DFT results

Task: estimate the r2SCAN+U shifted to the HSE06 gap result for Ba4FeRuO8 (Cmmm).
Answer: na(589 nm) 2.55, refractive index along the b axis at 589 nm 2.44 and refractive index along the c axis at 589 nm 2.47

Task: estimate the r2SCAN+rVV10 shifted to the HSE06 gap result for Zr2Se3S (Pmn21).
Answer: na(589 nm) 4.49, refractive index along the b axis at 589 nm 4.48 and refractive index along the c axis at 589 nm 3.33

Task: estimate the r2SCAN+rVV10 shifted to the HSE06 gap result for C₁₀H₁₂BrNO₃S (P2₁, no. 4).
Answer: refractive index along the b axis at 589 nm 1.64, 589 nm refractive index along an indicatrix axis inclined at 29° to a 1.73 and principal index of refraction at λ = 589 nm with vibration direction 25° from c 1.87

Task: estimate the r2SCAN+rVV10 shifted to the HSE06 gap result for C₂H₈CaO₆P₂ (C2/c, no. 15).
Answer: index of refraction for 589 nm light polarized perpendicular to the bc-plane 1.56, refractive index along the b axis at 589 nm 1.58 and refractive index along the c axis at 589 nm 1.58

Q: What does r2SCAN shifted to the HSE06 gap+SOC give for KUO₃I (P2₁/m, no. 11)?
A: The 589 nm refractive index along an indicatrix axis inclined at 18° to a is 1.95, the principal index of refraction at λ = 589 nm with vibration direction 28° from c is 2.60 and the refractive index along the b axis at 589 nm is 2.67.

Task: estimate the r2SCAN shifted to the HSE06 gap result for Rb3K2PuO6 (C2/m).
Answer: na(589 nm) 1.94, refractive index along the b axis at 589 nm 1.94 and refractive index at 589 nm normal to the ab plane 1.96

Task: estimate the r2SCAN shifted to the HSE06 gap result for Na₂Cd(PO₄)F (Pnma, no. 62).
Answer: na(589 nm) 1.60, refractive index along the b axis at 589 nm 1.61 and refractive index along the c axis at 589 nm 1.60

Task: estimate the r2SCAN+rVV10 shifted to the HSE06 gap result for Tl3Tm2SbS6 (C2/m).
Answer: refractive index along the b axis at 589 nm 3.56, principal index of refraction at λ = 589 nm with vibration direction 35° from c 3.55 and 589 nm refractive index along an indicatrix axis inclined at 18° to a 3.62

Task: estimate the r2SCAN shifted to the HSE06 gap result for the barium scandium gallium oxide Ba₂ScGaO₅ (Imma, no. 74).
Answer: na(589 nm) 1.96, refractive index along the b axis at 589 nm 1.96 and refractive index along the c axis at 589 nm 1.98

Task: estimate the r2SCAN shifted to the HSE06 gap result for the radium copper oxide RaCuO₂ (Cmcm, no. 63).
Answer: na(589 nm) 1.90, refractive index along the b axis at 589 nm 2.09 and refractive index along the c axis at 589 nm 3.16

Q: What does r2SCAN+U shifted to the HSE06 gap give for the calcium zinc manganese oxide Ca₃ZnMnO₆ (R3̄c, no. 167)?
A: The real part of the refractive index at 589 nm with the electric field perpendicular to c is 2.08 and the refractive index along the c axis at 589 nm is 2.16.

Q: What does r2SCAN+rVV10 shifted to the HSE06 gap give for zinc phosphorus trisulfide (Zn₂P₂S₆) (C2/m, no. 12)?
A: The refractive index at 589 nm normal to the ab plane is 2.34, the na(589 nm) is 2.74 and the refractive index along the b axis at 589 nm is 2.74.

Task: estimate the r2SCAN shifted to the HSE06 gap result for the sodium lanthanum magnesium hydride NaLaMgH₆ (P3, no. 143).
Answer: real part of the refractive index at 589 nm with the electric field perpendicular to c 2.17 and refractive index along the c axis at 589 nm 2.20

Q: What does r2SCAN+rVV10 shifted to the HSE06 gap give for the potassium gold iodide KAuI₆ (P1̄, no. 2)?
A: The principal index of refraction at λ = 589 nm with vibration direction 16° from c is 2.91, the 589 nm refractive index along an indicatrix axis inclined at 44° to a is 3.74 and the refractive index at 589 nm in a direction 39° from the b axis is 3.75.

Q: What does r2SCAN shifted to the HSE06 gap give for lanthanum titanium oxynitride (LaTiO₂N) (P1, no. 1)?
A: The refractive index approximately perpendicular to (001) at a wavelength of 589 nm is 2.86, the refractive index at 589 nm in a direction 25° from the b axis is 3.13 and the 589 nm refractive index along an indicatrix axis inclined at 26° to a is 3.24.

Task: estimate the r2SCAN+rVV10 shifted to the HSE06 gap result for the potassium plutonium zirconium selenide K₂Pu₂ZrSe₆ (C2/m, no. 12).
Answer: refractive index approximately perpendicular to (001) at a wavelength of 589 nm 2.23, 589 nm refractive index along an indicatrix axis inclined at 4° to a 2.79 and refractive index along the b axis at 589 nm 2.89